Calculated properties

compound, space group, functional, result
Cs2CaCd2S4, C2/m, PET-OMAD-S (machine-learned potential), Hill shear modulus 15.97 GPa; Young's modulus (Voigt–Reuss–Hill average) 40.34 GPa; Voigt-Reuss-Hill Poisson ratio ν_VRH 0.263; polycrystalline longitudinal sound velocity 3.376 km/s; shear sound speed (polycrystalline) 1.914 km/s; θD^el 208.9 K
Sc2FeCo3, R-3m, MACE-MPA-0 (machine-learned potential), Hill shear modulus 52.29 GPa; Young's modulus (Voigt–Reuss–Hill average) 139.0 GPa; elastic modulus C11 207.5 GPa; elastic modulus C12 90.87 GPa; elastic modulus C13 100.2 GPa; elastic modulus C33 226.4 GPa